[r2SCAN+rVV10] Cd₂CuGaSe₄(110) surface [I4̄2m, No. 121]: E_surf = 0.51 J/m2
[r2SCAN] CuAl2-type NiTa₂(332) surface, no spin: E_surf = 2.86 J/m2
[r2SCAN] Ca₈HfO₂₄Ti₇(110) surface [I4/m, No. 87]: E_surf = 1.16 J/m2
[r2SCAN] Mg₂Sc₂Y(110) surface [Cmcm, No. 63]: E_surf = 1.13 J/m2
[PBEsol] thorium digermanide(131) surface [Cmmm, No. 65]: E_surf = 1.20 J/m2
[r2SCAN] Y12Cu5Sb [Immm], (100) surface: E_surf = 1.12 J/m2
[r2SCAN] Ba2BiInS5 [Cmc21], (010) surface: E_surf = 0.48 J/m2
[r2SCAN+U+rVV10] Zr5Sn5O14 [P1], (111) surface: E_surf = 0.85 J/m2
[r2SCAN] AgPd₃S₄(100) surface [P4₂/m, No. 84]: E_surf = 0.76 J/m2
[r2SCAN] Bi₁₁F₃₆Ga(111) surface [C2, No. 5]: E_surf = 0.48 J/m2
[r2SCAN+U+rVV10] Cu₂O₅V(011) surface [P2₁/c, No. 14]: E_surf = 0.57 J/m2
[r2SCAN] Ti3InO [Pm-3m], (221) surface: E_surf = 1.60 J/m2
[r2SCAN] InMg₃Rh(132) surface [Cmcm, No. 63]: E_surf = 1.09 J/m2
[r2SCAN+rVV10] CsK₂(101̄3) surface [P6₃/mmc, No. 194]: E_surf = 0.13 J/m2
[r2SCAN] Al₄FePu(211) surface [Pmma, No. 51]: E_surf = 1.48 J/m2
[r2SCAN] IrNi₁₅O₄₈Sr₁₆(201̄) surface [Cm, No. 8]: E_surf = 0.76 J/m2